Calculated properties

* RbLiPb2Cl6 (P4/mmm): LAK theoretical E_g 1.93 eV
* orthorhombic GaAlNAs (Pmm2, No. 25), sheared by +5.4% between the [001] and [100] axes: DFT (LDA) theoretical E_g 0.00 eV
* scheelite-type BaMoO4 (I41/a): DFT-PBEsol theoretical E_g 4.02 eV [observed: optical gap = 4.5 eV (scheelite, powder, ball-milled 5 h at 500 rpm, crystallite size 24 nm, UV-Vis absorption)]
* rhombohedral Li8HfO6 (R-3, No. 148): HSE06@PBE theoretical E_g 7.20 eV